DFT results

| formula | space group | system | method | remark | result |
|---|---|---|---|---|---|
| polar orthorhombic ZrO2 (space group Pca2_1) with 3.12% of the cations replaced by Sc and 3.12% by V | - | fully relaxed Zr30ScVO64 supercell, one special quasi-random structure | r2SCAN | not checked against measurements | direction-averaged optical permittivity 5.11 |
| OH adsorbate on an unpassivated Si0.5Ge0.5(100) substrate, p(2×2) buckled-dimer reconstruction | - | not dissociated, surface concentration 0.82E14 cm-2 | RPBE-D3//r2SCAN+rVV10 | the same calculation in r2SCAN+rVV10 missed its lab check; one random arrangement of the alloy | ΔE_ads (negative means binding) -3.95 eV |
| 4H-SiC | P63mc | Ga migration by the vacancy mechanism, path: the lowest for long-range travel within one plane, on Si's site, paired with a vacancy of Si, charge -1 | PBEsol | a rival form or path lies close; the pair may not be bound; not checked against measurements | pressure derivative of the migration barrier, dE_m/dP 10.2 Å^3 |
| Al(CH3)2Cl + SiF2 → Al(SiClF2)(CH3)2 (insertion, gas phase) | - | - | PW6B95-D3(BJ) on a saddle from the learned potential OrbMol-v2 | not checked against measurements; DFT didn't confirm this saddle | ΔEel(separated reactants → TS) for step 2 of 2 on the singlet potential energy surface -65.0 kJ mol⁻¹ |
| HCOOH on an amorphous Al2O3 film surface with [OH] = 7.2 nm⁻² | - | coverage 0.90 per nm², reacted: split into CHO2 (on Al) and H (on O), 1 O-H bond opened | r2SCAN+rVV10 | not checked against measurements; one small patch, and a learned potential made the glass; the surface is metastable, as it has a lower form; other products may be lower | reactive adsorption energy E_ads vs. gas-phase adsorbate (more negative = stronger binding) -1.44 eV |
| dissociation of adsorbed AlH(CH3)Cl into Al(CH3)Cl* and H* on Al-terminated Al3Ta(110) | - | - | optB88-vdW//rev-vdW-DF2 | this method puts whole depositions too far uphill | ΔEr (each adsorbed species calculated separately) 0.66 eV |
| H interstitial in amorphous In-Ga-Zn-O (In:Ga:Zn = 4:2:3) | - | simulation cell of 168 atoms, sample ID 6 | HSE06 (relaxed in HSE06) | a learned potential made the glass; not checked against measurements; the RPA puts such levels lower in energy | Ec − E(+1/-1) between the ground-state sites of the two charge states (q = -1: hydride only) -0.86 eV; energy of the conduction band minimum relative to the (+1/-1) transition level, between each charge state's most favourable site -0.64 eV |
| CH3CHCH adsorbed on Si-terminated Mo5Si3(110) | - | - | RPBE//rev-vdW-DF2 | the same calculation in rev-vdW-DF2 missed its lab check | formation energy relative to CH4(g) and H2(g) 3.07 eV |
| α-cristobalite SiO2(101) with a single-silanol surface concentration of 4.9 × 10¹⁴ cm⁻² | - | reaction O-H* + SiMe3(NHSiMe3) → O-SiMe2(NHSiMe3)* + CH4 (first ligand exchange), A_cell = 1.63 nm² | HSE06-D3(BJ)//r2SCAN+rVV10 with a ωB97M-V cluster correction | not checked against measurements | adsorption energy prior to reaction (negative values indicate binding) -1.02 eV; energy of reaction ΔEr (reactants and products both separated) -2.23 eV; energy of reaction with all products still adsorbed, relative to the isolated reactants -2.45 eV; desorption energy of the gaseous byproduct 0.22 eV |
| monoclinic HfO2 | #14 | N incorporated on the O sublattice next to the Cu interstitial (N_O–Cu_i), lowest-energy structure taken separately for each charge | r2SCAN | not checked against measurements | lowest eigenvalue of the elastic dipole tensor in charge state +2, with the Fermi level at the VBM (positive for lattice expansion) 2.8 eV; elastic dipole tensor, middle principal component, q = +2, EF at VBM, positive if the defect expands the lattice 9.8 eV; largest principal elastic dipole component, q = +2, Fermi level referenced to and set at the VBM (positive sign for lattice dilation) 14.8 eV |
| reaction NH3* → NH2* + H* on Ru(0001) precovered with 0.6 cymene per nm² | - | 1.59 nm² cell, cymene: p-cymene | rev-vdW-DF2 | - | nitrogen-hydrogen distance in the activated complex (bond being broken) 1.56 Å; magnitude of the imaginary frequency at the transition state in the rigid-slab approximation 1142 cm^-1; Bader charge on the adsorbate in the transition state (net) -0.27 e; change in forward activation energy on including zero-point energy -0.25 eV |
| gaseous CCl2BrI | - | name: bromodichloroiodomethane | r2SCAN-D4//ωB97X-D3(BJ) | the ion is at best metastable | adiabatic ionization energy (AIE) 9.33 eV |